| Crystal | Symmetry | Method | Remark | ΔEf [eV atom⁻¹] |
|---|---|---|---|---|
| In2Ge2ScGaS6 | #5 | PET-MAD-S 1.6 (machine-learned potential) | - | -0.7 |
| Sn2Cd3SSe4 | #160 | hybrid DFT (HSE06) | - | -0.5 |
| Rb2PdH6 | #225 | PET-OMAD-S (machine-learned potential) | - | -0.3 |
| In2Mg | #12 | DFT (PBEsol) | - | -0.1 |
| TiNiSb | F-43m | MS2 | - | -0.6 |
| LaAlSb2S6 | #160 | r2SCAN+D3(BJ) | - | -1.0 |
| Mg2Ni3Si | #166 | hybrid DFT (HSE06) | doubtful: it includes the strain energy of another functional's geometry | -0.5 |
| Ag2CaPbCl6 | #146 | vdW-DF3-opt1 | - | -1.4 |